DFT results

- monoclinic Al8GeIr2 [C2/m]: r2SCAN meta-GGA formation energy from the elements -0.48 eV/atom
- rhombohedral Hf6Zn7 [R-3m]: r2SCAN meta-GGA formation energy from the elements -0.26 eV/atom
- Hf2TiNi2Pd2As4 [Pm]: r2SCAN meta-GGA formation energy from the elements -0.80 eV/atom
- triclinic C6H10N6O4 [P-1]: r2SCAN+rVV10 formation energy from the elements -0.52 eV/atom
- orthorhombic CuRh2Zn8 [Immm]: r2SCAN meta-GGA formation energy from the elements -0.23 eV/atom
- triclinic C5H7CdCl2N3O3 [P-1]: r2SCAN+rVV10 formation energy from the elements -0.60 eV/atom
- trigonal InPd3Sc2 [P-3m1]: r2SCAN meta-GGA formation energy from the elements -0.89 eV/atom
- monoclinic Al3Sc6Zn [P2_1/m]: r2SCAN meta-GGA formation energy from the elements -0.37 eV/atom
- orthorhombic AuCHf3 [Cmcm]: r2SCAN meta-GGA formation energy from the elements -0.77 eV/atom
- tetragonal AlGe2Ni9 [P4/mmm]: r2SCAN meta-GGA formation energy from the elements -0.30 eV/atom
- tetragonal GeNi2Y5 [I4/mcm]: r2SCAN meta-GGA formation energy from the elements -0.46 eV/atom
- tetragonal AsIn2Y5 [I4/mcm]: r2SCAN meta-GGA formation energy from the elements -0.67 eV/atom